B1WC predicts that Ga4NAs2Sb (space group #121) has a volume of 19.9 Å³/atom.
DFT-LDA gives TiNbRu2 (space group Fm-3m) (remark: doubtful) a density of states within about 0.2 eV of the Fermi level of 0.927 states/eV per atom.
SCAN+rVV10 predicts that Si2Sn (space group #129) has a volume of 23.5 Å³/atom.
r²SCAN gives TiCu2Al (space group F-43m) (on the lattice of TiCu2Ga) a lowest optical phonon at the zone centre (negative if imaginary) of 173.2 cm⁻¹, an electron-phonon coupling constant λ of 0.407 and an electrons' mean free path at 300 K of 4.379 nm.